Simulation summary

Formula  Symmetry  Case  Functional  Result
YAu2Si2  I4/mmm  -  rMS-RPBEl  density of states within about 0.4 eV of the Fermi energy 0.241 states/eV per atom
PbHfO3  C2/m  (110) facet, slab thickness = 7.5 Å  r2SCAN+rVV10  ionization potential 5.5 eV